| Formula | Symmetry | System | Theory | Remark | Result |
|---|---|---|---|---|---|
| free pair of neutral arsenic and antimony atoms | - | pair potential normalized to the Coulomb repulsion of the bare nuclei, lowest electronic state obtained | scalar-relativistic r2SCAN | not checked against measurements | Coulomb screening factor for atoms 1.3 Å apart 0.00270; Coulomb screening factor for atoms 1.4 Å apart 0.00187; Coulomb screening factor for atoms 1.5 Å apart 0.00125; Coulomb screening factor for atoms 1.6 Å apart 0.000779; Coulomb screening factor for atoms 1.8 Å apart 0.000167; Coulomb screening factor for atoms 2 Å apart -0.000149 |
| gaseous Ta(NtBu)(NEt2) | - | name: (tert-butylimido)(diethylamido)tantalum | r2SCAN-D4//ωB97X-D3(BJ) | - | singlet–triplet electronic energy gap (E$_{T}$ − E$_{S}$) 0.26 eV |
| decomposition of surface-bound Ti(C$_{2}$H$_{5}$)Br$_{3}$ to surface-bound TiBr$_{3}$ and C$_{2}$H$_{5}$ on aluminum-terminated Al$_{3}$Ti(110) | - | - | harmonic transition-state theory on optB88-vdW//rev-vdW-DF2 | the same calculation in rev-vdW-DF2 missed its lab check on barriers | lg(k$_{fwd}$/s⁻¹) at 200 °C 8.1; lg(k$_{fwd}$/s⁻¹) at 300 °C 9.1; lg(k$_{fwd}$/s⁻¹) at 400 °C 9.8 |
| Ge(111), with one H on each top Ge atom | - | etch step (*Ge)3GeH + HF(g) → (*Ge)3GeF + H2(g) (HF replacing H), 1.25 nm² cell | r2SCAN+rVV10 | - | Ge-F distance at the transition state (a bond that the reaction forms) 2.18 Å; H-H distance at the transition state (a bond that the reaction forms) 0.90 Å; scissile F–H bond length in the transition structure 1.32 Å; scissile Ge–H bond length in the transition structure 1.91 Å; lower bound on the magnitude of the TS imaginary frequency 989 cm-1 |
| bare Cu(111) | - | ordered monolayer of the alcohol C8H18O (R-OH → RO* + ½ H2, R = octyl), 3.64 molecules per nm², 1 per cell | BEEF-vdW on rev-vdW-DF2 geometries | not checked against measurements | ΔE$_{rxn}$ per molecule (vs uncoated surface + gas, negative if favourable) -0.51 eV; work function of the bare surface 4.99 eV |
| amorphous InGaZnO$_{4}$ | - | In atom (neighbours O at 2.06, 2.10, 2.18, 2.21 and 2.24 Å; nearest metal Ga at 3.13 Å; 5.1 Å from the defect) at an O vacancy holding two H (charge +1; as one H on metal and a hydroxyl; the missing O was bonded to 1 In and 2 Ga; nearest metals Ga at 2.0 Å, Ga at 2.2 Å, In at 2.3 Å, Zn at 2.9 Å and Zn at 3.0 Å) | r2SCAN | a learned potential made the glass; it may ionize in a larger cell; this form is never the stable one in HSE06 | s-projected atomic spin population (PAW sphere) 0.010 electrons; p component of the local spin magnetization in the PAW sphere 0.003 electrons; net spin of d character in the atom's projector augmented-wave sphere 0.000 electrons |
| clean Ir(111) | - | C atom (in C5H5; bonded to H and 2 C, and to Ir of the surface; C-C 1.43 to 1.49 Å, C-surface Ir 2.18 Å; one of 4 alike) of the adsorbed product of the step RuCp2 → Ru(C5H5)* + C5H5*, at a coverage of 0.98/nm² | r2SCAN ΔSCF on r2SCAN+rVV10 geometries | its lab check passed, but had no case like this; the product may have lower forms | C 1s binding energy (referenced to the Fermi level, calibrated to one measured line) 284.31 eV |
| cubic NiAl (nickel monoaluminide) | Pm$\bar{3}$m, no. 221 | molybdenum-for-nickel substitution (Mo$_{\mathrm{Ni}}$) | r2SCAN | - | Bader charge on Mo -2.84 e; Mo site moment, m(Mo) 0.0 μ_B; trace of the relaxation volume tensor 8.1 Å³; minimum Mo-Al distance 2.54 Å; minimum Mo-Ni distance 2.90 Å |